Computed values

compound	symmetry	functional	remark	result
LiTi2Cl6	R3, no. 146	r2SCAN+U+rVV10	the magnetic order is undecided	net magnetic moment μ 0.00 μB per atom
CaTiF5	C2/c, no. 15	r2SCAN+U	-	maximum spin polarization of the current over all directions 0.0 %; largest altermagnetic band splitting 0.00 eV; average altermagnetic (AM) splitting of opposite-spin bands 0.000 eV; energy gain of the most stable altermagnetic configuration over the lowest non-altermagnetic one -2.0 meV per magnetic atom